Computed values

Formula  Case  Method  Remark  +3/+2 trap level above the valence band edge of amorphous InGaZnO4 [eV]
near-interfacial V_O defect with one N atom added, a-SiO2 on a-InGaZnO4  1.2 Å into the amorphous InGaZnO4 from interface 2  HISS  one site in one model; the glass itself may hold the carrier; includes a wider rearrangement of the stack; the same calculation in HSE06 missed its lab check  0.32